DFT results

r²SCAN predicts that TiPtAu (P4/nmm, no. 129) has a mean atomic volume of 16.2 Å3/atom. TPSS predicts that ordered Mg0.25Zn0.75Se0.75Te0.25 (Pmm2, no. 25) has a calculated lowest direct band-gap energy E_dir of 1.398 eV. rVV10 gives ordered TlAlSe0.5Te1.5 (P3m1, no. 156) a heat of formation of -0.22 eV per atom. r²SCAN gives Sr2SnO2SeS (Cm, no. 8) ((100) in-plane biaxial strain of -1%) a distance from Sn to its farthest first-shell neighbor of 1.988 Å and a strain along the (100) plane normal of 0.711 %. HSE predicts that HfTiSe2Te2 (P3m1) (-1% biaxial strain in the (0001) plane) has a D(E) averaged from about 0.2 eV below to about 0.2 eV above EF of 0.191 states/eV per atom. HSE gives Sc2Zn4AlGa3 (C222) a D(E) averaged from about 0.2 eV below to about 0.2 eV above EF of 0.193 states/eV per atom. PET-OMat-S (machine-learned potential) gives ordered Mg0.25Cd0.25Zn0.5 (I-4m2, no. 119) a mean atomic volume of 18.5 Å3/atom. GGA-PBEsol gives Au2ZnSiS4 (I-4, no. 82) a frequency of the lowest Γ-point optical mode (negative values denote imaginary frequencies) of -25.77 1/cm. r²SCAN predicts that ordered AlP0.5Sb0.5 (Pmc21, no. 26) (uniaxial strain ε = +2.4% along [001]) (remark: without LO-TO splitting) has a highest-frequency Γ mode without LO–TO splitting of 404 1/cm. GGA-PBEsol predicts that NaCrTiS4 (Cm, no. 8) (under 2.5 GPa) has a unit cell dimension a of 13.44 Å, a b-axis lattice constant of 3.405 Å, a lattice constant c of 5.726 Å, a crystal density of 3.212 g/cm^3 and an average nearest-neighbor distance of 2.394 Å. HSE predicts that Bi2AsN (P4/mmm, no. 123) (constrained to the Y2AsN lattice) has a calculated bandgap energy of 0.00 eV. HSE gives Ti4Ru (I4/m, no. 87) a heat of formation of -0.38 eV per atom. r²SCAN gives Mg2Cd3ZnSe6 (P-4m2, no. 115) a frequency of the lowest Γ-point optical mode (negative values denote imaginary frequencies) of 33.60 1/cm, an isotropic average of the lattice thermal conductivity tensor at 300 K of 6.162 W/(m K), a κL (⊥ c, 300 K) of 6.923 W/(m K), a c-axis phonon thermal conductivity κph at T = 300 K of 4.640 W/(m K) and an isotopically pure lattice thermal conductivity κ_pure at 300 K, averaged over x, y and z of 6.335 W/(m K). r²SCAN0 gives ScSbO4 (P2/c, no. 13) a calculated bandgap energy of 5.94 eV. HSE predicts that MgAg2Al2 (C2/m, no. 12) (under 1.5 GPa) has a D(E) averaged from about 0.2 eV below to about 0.2 eV above EF of 0.200 states/eV per atom. r²SCAN predicts that Sc3As2 (R-3m, no. 166) has a D(E) averaged from about 0.2 eV below to about 0.2 eV above EF of 0.809 states/eV per atom. MS1 gives CaCd3 (Pm-3m, no. 221) (constrained to the CaIn3 lattice) a D(E) averaged from about 0.2 eV below to about 0.2 eV above EF of 0.552 states/eV per atom and a mean Fermi speed of 8.585 10⁵ m/s. MACE-MPA-0 (machine-learned potential) gives LaZn2Ge2 (C2/m, no. 12) a heat of formation of -0.49 eV per atom. GGA-PBEsol predicts that CuPbAsO4 (P-1, no. 2) has an εs of 13.8. r²SCAN+SOC gives HfZr3W4N4 (I4mm) a heat of formation of -1.21 eV per atom. r²SCAN+D3(BJ) gives CdIn2TeSSe2 (P1, no. 1) a heat of formation of -0.68 eV per atom. TASK predicts that ordered AgIn0.5Ga0.5Te2 (I-42m, no. 121) has an electron effective mass m* of 0.08 m₀. HSE gives WSn2 (I4/mcm, no. 140) a bulk modulus B of 144 GPa. HSE predicts that Zr3NiN (Cmcm) (remark: without LO-TO splitting) has a highest-frequency Γ mode without LO–TO splitting of 508 1/cm.